First-principles data

Compound; Case; Theory; Remark; C 1s binding energy shift with respect to C bound to 3 H and one N in gas-phase TDMASn after adding the work function of the adsorbate-free surface [eV]
clean RuAl(110) surface; "C atom (bonded to 3 H and N, and to Ru of the surface; one of 2 alike) of intact adsorbed Sn(NMe2)4, θ = 1.00 nm⁻²"; RPBE ΔSCF on r²SCAN+rVV10 geometries; "not checked against measurements; partly dissociated, with a bond stretched by over 18%; at best metastable, as a reacted form is lower"; -1.10